Computed values

DFT-r2SCAN run on tetragonal La3In (I4/mmm) finished: states at the Fermi level per eV per atom of its element (La 5d) = 1.26, states at the Fermi level per eV per atom of its element (La 4f) = 0.14, states at the Fermi level per eV per atom of its element (In 5s) = 0.025, states at the Fermi level per eV per atom of its element (In 5p) = 0.54